Computed values

PBE+D3 run on SnCuAuAg (P3m1, trigonal), (11-20) face, t_film = 4.2 Å (remark: doubtful: it includes the strain energy of another functional's geometry) finished: surface energy σ = 1.1 J/m²
Tersoff (force field) run on beta-GaN, (110) face, t_film = 7.9 Å finished: surface energy σ = 2.1 J/m²